Calculated properties

With HSE06, we obtain for AsMg<sub>8</sub>O<sub>2</sub>S<sub>5</sub> (space group #9) (intermediate pair) a shortest distance between the two As atoms of 5.349 Å.